rev-vdW-DF2 predicts that S3TeZr2 in P3m1 has a density of states N(E) averaged over approximately E_F ± 0.2 eV of 0.255 states/eV per atom. r2SCAN+rVV10 gives As2CuNiSr2 in P-6m2 a density of states N(E) averaged over approximately E_F ± 0.2 eV of 0.447 states/eV per atom. DFT-PBEsol predicts that AlAu2Mg in P4/mmm has a density of states N(E) averaged over approximately E_F ± 0.2 eV of 0.266 states/eV per atom, an average Fermi velocity of 11.05 10⁵ m/s, a Voigt–Reuss–Hill shear modulus of 33.38 GPa, a Young's modulus (Voigt–Reuss–Hill average) of 90.95 GPa, an elastic stiffness constant C11 of 133.8 GPa and an elastic stiffness constant C12 of 104.5 GPa. DFT-r2SCAN predicts that B2La2NiPdRh4 in I4/mmm (-3% uniaxial strain along [001]) has a density of states N(E) averaged over approximately E_F ± 0.2 eV of 0.136 states/eV per atom, an E(ε) − E(0) of 9.835 meV per atom and a tension-positive uniaxial stress of -7.005 GPa. DFT (LDA) gives GaOSc3 in P63/mmc (remark: doubtful: the average over energy may be far from the value at the Fermi level itself, and can even change the other way) a density of states N(E) averaged over approximately E_F ± 0.2 eV of 0.985 states/eV per atom. DFT (LDA) gives CSi7 in Amm2 (-3% biaxial strain in the (010) plane) a density of states N(E) averaged over approximately E_F ± 0.2 eV of 0.152 states/eV per atom. optB88-vdW predicts that BaHfBi2 in R-3m (+2% biaxial strain in the (0001) plane) has a density of states N(E) averaged over approximately E_F ± 0.2 eV of 0.233 states/eV per atom, an average Fermi velocity of 5.085 10⁵ m/s, an E(ε) − E(0) of 4.883 meV per atom and a mean in-plane stress σ_∥ (positive = tensile) of 1.183 GPa. DFT-HSE06 predicts that HfRe4Zr in F-43m has a density of states N(E) averaged over approximately E_F ± 0.2 eV of 0.826 states/eV per atom. vdW-DF3-opt1 gives MoNb2Sc in Immm a density of states N(E) averaged over approximately E_F ± 0.2 eV of 1.313 states/eV per atom and an average Fermi velocity of 3.515 10⁵ m/s. DFT-HSE06 predicts that AgAl3 in Pmmm has a density of states N(E) averaged over approximately E_F ± 0.2 eV of 0.261 states/eV per atom. r2SCAN+rVV10 predicts that PSi in I4mm has a density of states N(E) averaged over approximately E_F ± 0.2 eV of 0.179 states/eV per atom, an average Fermi velocity of 15.54 10⁵ m/s, a direction-averaged Drude plasma frequency of 8.370 eV, a bare in-plane plasma frequency ω_p,ab of 9.981 eV, a c-axis Drude plasma frequency of 3.310 eV and an orientationally averaged ρλ figure of merit of 10.81 10⁻¹⁶ Ω m². DFT-r2SCAN gives Cd4PbSeTe4 in I4/mmm a density of states N(E) averaged over approximately E_F ± 0.2 eV of 0.295 states/eV per atom. r2SCAN+rVV10 gives InNi5 in Cmmm a density of states N(E) averaged over approximately E_F ± 0.2 eV of 0.941 states/eV per atom, a spin polarization around the Fermi energy of -62.30 % and a maximum spin magnetic moment on a single atom of 0.605 Bohr magnetons. rSCAN gives GaAl3N3As in Amm2 a density of states N(E) averaged over approximately E_F ± 0.2 eV of 0.072 states/eV per atom. DFT-PBEsol gives AuGeP2 in I-42d (on the lattice of CuGeP2) a density of states N(E) averaged over approximately E_F ± 0.2 eV of 0.451 states/eV per atom. DFT-r2SCAN gives Sc2ZrMg in Pmmm (remark: doubtful: the average over energy may be far from the value at the Fermi level itself, and can even change the other way) a density of states N(E) averaged over approximately E_F ± 0.2 eV of 1.497 states/eV per atom. DFT-PBEsol gives AlAu3Sc4 in R-3m (at 3 GPa) a density of states N(E) averaged over approximately E_F ± 0.2 eV of 0.721 states/eV per atom. r2SCAN+SOC predicts that Cd5SSe2Te2 in R3m has a density of states N(E) averaged over approximately E_F ± 0.2 eV of 0.162 states/eV per atom. TASK predicts that VNb2 in P-3m1 has a density of states N(E) averaged over approximately E_F ± 0.2 eV of 1.446 states/eV per atom. r2SCAN+D3(BJ) predicts that Zn in C2/m has a density of states N(E) averaged over approximately E_F ± 0.2 eV of 0.173 states/eV per atom, an average Fermi velocity of 13.87 10⁵ m/s, a direction-averaged Drude plasma frequency of 8.867 eV, an orientationally averaged ρλ figure of merit of 9.936 10⁻¹⁶ Ω m² and an energy with respect to the hexagonal close-packed structure of 16.81 meV per atom. In the lab, Zn (P63/mmc) shows a plasma energy of 10 eV. rev-vdW-DF2 predicts that BaGa3In in I-4m2 (+1% biaxial strain in the (001) plane) has a density of states N(E) averaged over approximately E_F ± 0.2 eV of 0.280 states/eV per atom, an E(ε) − E(0) of 0.951 meV per atom and a mean in-plane stress σ_∥ (positive = tensile) of 0.682 GPa. DFT (LDA) predicts that Ba2Bi3 in Immm (-1% biaxial strain in the (001) plane) has a density of states N(E) averaged over approximately E_F ± 0.2 eV of 0.461 states/eV per atom. LAK predicts that Sb4GaNAs4 in I-4 has a density of states N(E) averaged over approximately E_F ± 0.2 eV of 0.064 states/eV per atom. DFT-r2SCAN predicts that CrTa3 in P4/mmm (-1% biaxial strain in the (100) plane) has a density of states N(E) averaged over approximately E_F ± 0.2 eV of 1.175 states/eV per atom, an average Fermi velocity of 4.466 10⁵ m/s, an E(ε) − E(0) of 1.660 meV per atom and a mean in-plane stress σ_∥ (positive = tensile) of -2.188 GPa.